At the PBE level, a neutral molybdenum-site vacancy in HfZrMo4 [F-43m, cubic] (24 atoms per supercell) shows an electronic DOS in a window of about ±0.4 eV centered on the Fermi energy of 0.808 states/eV per atom.